According to PBE0, Y on Al's site next to Y on Al's site in alpha-Al2O3 (space group R-3c) has an association energy for ($\mathrm{Y_{Al}}$-$\mathrm{Y_{Al}}$)$^{••}$ from $\mathrm{Y_{Al}}^{•}$ + $\mathrm{Y_{Al}}^{•}$ (positive means attraction) of 0.05 eV, an association energy for ($\mathrm{Y_{Al}}$-$\mathrm{Y_{Al}}$)$^{•}$ from $\mathrm{Y_{Al}}^{×}$ + $\mathrm{Y_{Al}}^{•}$ (positive means attraction) of 0.26 eV and an association energy for ($\mathrm{Y_{Al}}$-$\mathrm{Y_{Al}}$)$^{×}$ from $\mathrm{Y_{Al}}^{×}$ + $\mathrm{Y_{Al}}^{×}$ (positive means attraction) of 0.10 eV.
At the HSE level, a $\mathrm{La_{Hf}}$-$\mathrm{Li_{i}}$ pair in m-hafnium dioxide (remark: the host may rearrange around La_Hf(+1)) shows an association energy for ($\mathrm{La_{Hf}}$-$\mathrm{Li_{i}}$)$^{••}$ from $\mathrm{La_{Hf}}^{•}$ + $\mathrm{Li_{i}}^{•}$ (positive means attraction) of 0.06 eV.
According to HSE, a $\mathrm{Ge_{Zr}}$-$\mathrm{Hf_{Zr}}$ pair in monoclinic zirconium oxide (space group P2$_1$/c) has an association energy for Fermi level at the host's own trapped hole's level (positive means attraction) of 0.02 eV, an association energy for E$_F$ = E$_v$ + E$_g$/2 (positive means attraction) of 0.01 eV, an association energy for n-type limit, E$_F$ = E$_c$ (positive means attraction) of 0.02 eV and an association energy for neutral defects (positive means attraction) of 0.01 eV.
According to HSE, Al on Si's site next to Ga on Si's site in α-quartz SiO2 (space group P3221) (remark: the host may rearrange around Al_Si–Ga_Si(+1)) has an association energy for p-type limit, E$_F$ = E$_v$ (positive means attraction) of 0.60 eV.